DFT results

1. AgZnInF6 (space group P-31c): r²SCAN hole effective mass in the ab plane 6.5 m_e, c-axis hole effective mass 5.1 m_e
2. Ta-Ru compound Ta₃Ru (space group #63): r²SCAN volume 16.7 Å^3/atom
3. orthorhombic C₂Cl₆: r2SCAN+rVV10 electron effective mass mn* (density of states) 4.0 m_e, conduction-band effective DOS at 300 K 2e+20 per cm³, energy separation to the next conduction band 0.00 eV, effective mass of holes 3.1 m_e, mh* (DOS) 4.4 m_e, 300 K effective density of valence-band states NV 2.3e+20 per cm³
4. Sr7CaRh2O12 (space group R32): r²SCAN local magnetic moment on Rh 0.53 μ_B
5. Y-Cu-Al compound Y₂Cu₃Al (space group #194): r²SCAN abs. cross section per particle volume (small sphere in water, 400–700 nm) 19 μm²/μm³, abs. cross section per particle volume (small sphere in water, 700–1350 nm) 5.1 μm²/μm³
6. EuTmCuS₃ (europium thulium copper sulfide) (space group #63): r²SCAN (remark: elastically unstable) density 6.42 g/cm³
7. HoMnO3 (space group Pnma): r2SCAN+U C44 81.7 GPa, C55 82.4 GPa, C66 103 GPa
8. MgNi2Sn2 (space group Pmmn): r²SCAN real part of the dielectric constant at a wavelength of 633 nm -3.2, ε2 at 633 nm 17
9. NaAgSr₂Cl₆ (sodium silver strontium chloride) (space group #146): r2SCAN+rVV10 hole effective mass in the ab plane 26 m_e, c-axis hole effective mass 6.2 m_e
10. La-Pd-Zn-Ga compound La₂PdZn₃Ga₄ (space group #115): r²SCAN abs. cross section per particle volume (small sphere in water, 400–700 nm) 17 μm²/μm³, abs. cross section per particle volume (small sphere in water, 700–1350 nm) 5.5 μm²/μm³
11. Ca2CoAlO5 (space group P1): HSE max. abs. magnetic moment per Co atom (within atomic spheres) 2.98 μ_B, max. abs. magnetic moment per O atom (within atomic spheres) 0.15 μ_B
12. Sr2SiSe4 (space group Ama2): r2SCAN+rVV10 ratio of bulk modulus to shear modulus 1.90, speed of sound (longitudinal) 3.69 km s⁻¹, shear sound velocity 2.05 km s⁻¹, average sound speed v_avg 2.29 km s⁻¹, Debye temp. 224 K, κ_min 0.47 W/m·K
13. BaIn₂O₄ (barium indium oxide) (space group #227): r²SCAN E_form -2.10 eV atom⁻¹
14. La-Ni-Cu compound La₃NiCu (space group #12): r²SCAN dNN(Cu–Cu) 2.52 angstrom, dNN(Ni–Ni) 2.58 angstrom, dNN(La–Ni) 2.78 angstrom
15. Cu-Au-Zn compound Cu₂AuZn (space group #119): r²SCAN B0 149 GPa
16. Y2Rh2Sb (space group Immm): r²SCAN principal component of the electric field gradient at the yttrium site 5.45 ×10²¹ V/m², quadrupole asymmetry parameter for yttrium 0.90, principal component of the electric field gradient at the rhodium site 12.5 ×10²¹ V/m², quadrupole asymmetry parameter for rhodium 0.28, principal component of the electric field gradient at the antimony site 9.02 ×10²¹ V/m², quadrupole asymmetry parameter for antimony 0.10
17. perovskite PbRuO₃ (space group #62): r²SCAN electron occupation of the 6s subshell per lead atom 1.9, occupied Pb 6s band centre relative to EF -6.73 eV, electron occupation of the 6p subshell per lead atom 0.8, occupied Pb 6p band centre relative to EF -4.87 eV, electron occupation of the 4d subshell per ruthenium atom 6.0, occupied Ru 4d band centre relative to EF -3.89 eV
18. Ba2Pt4Zn3In (space group P-4m2): r²SCAN E_form -0.71 eV atom⁻¹
19. Na4HfO4 (space group P-1): r²SCAN volume 15.0 Å^3/atom
20. Ce₅UN₆ (cerium uranium nitride) (space group #12): HSE max. abs. magnetic moment per U atom (within atomic spheres) 0.92 μ_B, max. abs. magnetic moment per Ce atom (within atomic spheres) 0.91 μ_B
21. BaLaMnN₄ (barium lanthanum manganese nitride) (space group #11): r²SCAN modulus of rigidity 27.3 GPa, Young's modulus (Y) 72.3 GPa, Poisson's ratio 0.33, density 5.44 g/cm³, bulk modulus −V(∂P/∂V) 67.5 GPa, universal anisotropy index (5G_V/GR + KV/KR − 6) 0.64
22. K₂CdF₄ (potassium cadmium fluoride) (space group #55): r²SCAN electron effective mass m* 0.61 m_e
23. C11H17ClO3Pd (space group P-1): r2SCAN+rVV10 electron effective mass m* 7.00 m_e
24. Nb-Pt-In compound NbPt₆In (space group #123): r²SCAN E_form -0.62 eV atom⁻¹